Calculated properties

Calculations on Ru interstitial in a-ZrSiO₄ (charge +1, mean over cells) with HSE06 on r²SCAN geometries (remark: not checked against measurements; a learned potential made the glass; an electronic state is unsure) yield a barrier to migrate 10 Å from its lowest site of 1.71 eV.
Calculations on an extra Ir atom in hydrogenated amorphous silicon carbide (SiC:H) with 42% H (charge 0, mean over cells) with HSE06 on r²SCAN geometries (remark: not checked against measurements; the glass is a bond-switching model; a lower path may be missing; charge or spin leaves the guest in some cells) yield a barrier to migrate 10 Å from its lowest site of 3.94 eV.
Calculations on an extra Co atom in amorphous La2O3 (charge +1, mean over cells) with PBEsol on r²SCAN geometries (remark: not checked against measurements; a learned potential made the glass; the glass settles at the lowest site, which raises the barrier; a lower path may be missing) yield a barrier to migrate 10 Å from its lowest site of 2.45 eV.
With r²SCAN+rVV10 on r²SCAN geometries, we obtain for Ir interstitial in a-GeO₂ (charge 0, mean over cells) (remark: not checked against measurements; a learned potential made the glass) a barrier to migrate 10 Å from its lowest site of 2.44 eV.